{"formula": "elementary step CH3CH2OH* → CH2CH2OH* + H* on F-covered Ir(111) with 11.6 preadsorbed F atoms per nm²", "case": "simulation cell of 1.03 nm² in the surface plane", "xc": "harmonic transition-state theory on optB88-vdW//rev-vdW-DF2", "remark": "the same calculation in rev-vdW-DF2 missed its lab check on clean surfaces' barriers; any barrier to entering the layer is left out", "log10 γ (reaction probability per gas-phase collision with the surface, no blocking by the layer, 300 °C)": 0.0}
{"formula": "the reaction Ru(acac)3* → Ru(CH3C(O)CHC(CH2)O)(acac)2* + H* on Ru(0001) precovered with 5.0 O per nm²", "case": "1.59 nm² cell, acac: acetylacetonate", "xc": "harmonic transition-state theory on r²SCAN+rVV10//rev-vdW-DF2", "remark": "the same calculation in rev-vdW-DF2 missed its lab check on clean surfaces' barriers; any barrier to entering the layer is left out; may be too fast, as any rise to the separated fragments isn't counted", "log10 γ (reaction probability per gas-phase collision with the surface, no blocking by the layer, 300 °C)": 0.0}
{"formula": "elementary step H2O* → OH* + H* on O-covered Mo(110) with 15.2 preadsorbed O atoms per nm²", "case": "simulation cell of 1.12 nm² in the surface plane", "xc": "harmonic transition-state theory on r²SCAN+rVV10//rev-vdW-DF2", "remark": "the same calculation in rev-vdW-DF2 missed its lab check on clean surfaces' barriers; the barrier may be too high, as the path starts above the reactants' lowest state; the surface itself rearranges; the layer rearranges into a higher form than its reference, and a lower one may exist", "log10 γ (reaction probability per gas-phase collision with the surface, no blocking by the layer, 300 °C)": -32.3}
{"formula": "reaction Rh(C2H4)2(Cp)* → Rh(C2H4)2* + (Cp)* on Rh(111) precovered with 12.7 H per nm²", "case": "simulation cell of 1.57 nm² in the surface plane", "xc": "harmonic transition-state theory on optB88-vdW//rev-vdW-DF2", "remark": "the same calculation in rev-vdW-DF2 missed its lab check on clean surfaces' barriers; any barrier to entering the layer is left out; DFT didn't follow the whole path; the saddle is mainly another motion than the bond's breaking; may be too fast, as any rise to the separated fragments isn't counted", "log10 γ (reaction probability per gas-phase collision with the surface, no blocking by the layer, 300 °C)": 0.0}